Simulation summary

[B2GP-PLYP-D3(BJ)//ωB97X-D3(BJ)] the gas-phase dissociation RhF2Cl → RhF2 + Cl (remark: not checked against measurements): bond dissociation energy (BDE) at 0 K = 1.98 eV
[LDA] Sc-doped wurtzite GaN with Sc on 50% of cation sites, (0001) film, ε_xx = ε_yy = 0%, single SQS cell (Ga₂₄Sc₂₄N₄₈), single ferroelectric domain (remark: the same calculation in r2SCAN+rVV10 missed its lab check): substrate-clamped piezoelectric constant d33,f in the out-of-plane direction = 22.34 pm/V
[r2SCAN-D4/SMD//B3LYP-D4 with 12 explicit outer waters] reaction [HfCl₃(OH)(H₂O)₂](aq) ⇌ [HfCl₃(OH)₂(H₂O)]⁻(aq) + H⁺(aq) (remark: the same calculation in ωB97M-V/SMD missed its lab check; the method's mean absolute error on like measurements is 2.6 log units): pKa (25 °C) = 2.4
[PBE0-D3(BJ)/SMD//B3LYP-D4 with 12 explicit outer waters] [Pd(NH₃)(H₂O)₃]²⁺(aq) + NH₃(aq) ⇌ [Pd(NH₃)₂(H₂O)₂]²⁺(aq) + H₂O (remark: the same calculation in ωB97M-V/SMD missed its lab check; the method's mean absolute error on like measurements is 2.2 log units): log K for binding at 25 °C = 9.6
[r2SCAN+rVV10] tetragonal (P42/nmc) ZrO2 with Al on 6.25% of the cation sites, Si on 3.12% of the cation sites and compensating vacancies on 1.56% of the O sites, stress-free, one quasi-random Zr29Al2SiO63 cell (remark: the tetragonal cell is distorted, and is tetragonal only on average; the cell is held, and may deform if free): effective infrared-active mode frequency = 250 cm-1
[HSE06-D3(BJ)//r2SCAN+rVV10] (100) facet of δ-ZnCl₂, reaction Zn(Me2amd)* + Cl* → Zn vacancy + ZnCl(Me2amd)(g) (Me2amd = N,N'-dimethylacetamidinate) at a top Zn atom (originally bonded to 4 Cl), in-plane supercell area: 1.82 nm2 (remark: not checked against measurements): desorption energy (E_des) of the etch product = 2.78 eV
[LDA] HfO₂ (monoclinic, P21/c), in-plane lattice fixed to the polar phase's (101) plane at +3% biaxial strain, most stable orientation of this phase (remark: not checked against measurements): shortest pseudocubic lattice parameter = 4.944 angstrom, pseudocubic lattice parameter b_pc, with a_pc ≤ b_pc ≤ c_pc = 5.063 angstrom, longest pseudocubic lattice constant = 5.127 angstrom
[HSE06 on r2SCAN geometries] am-InGaZnO₄, O atom (bonded to 1 In, 1 Ga and 2 Zn; 2.75 Å from the defect) at interstitial H (charge +1; as a hydroxyl; nearest metals Ga at 2.4 Å, Zn at 2.4 Å, Zn at 2.5 Å, Zn at 2.8 Å and Ga at 2.9 Å) (remark: such values missed their lab check; a learned potential made the glass): C_Q(¹⁷O) = 2.14 MHz